First-principles data

NaZnSb, (100) film, about 9 Å thick, with Sn for the outermost Zn by DFT (LDA) => electron affinity (EA) 3.72 eV
Al2CoPt (P4/mmm, no. 123), Pd dopant on a Pt site (Pd_Pt), 1 out of 8 by DFT-PBE => cell parameter a 2.993 Å, length of lattice vector c 5.908 Å, average distance from the dopant site to its 14 nearest neighbors 2.793 Å, relative change in volume per atom -0.116 %
hexagonal antiperovskite Ba3NSb (P63/mmc), (11-20) surface, 15.2 Å film by PET-OMat-S (machine-learned potential) => surface energy per unit area 0.32 J/m²
TaNb2N3 (P-62m) by DFT-PBEsol => computed bandgap energy 0.00 eV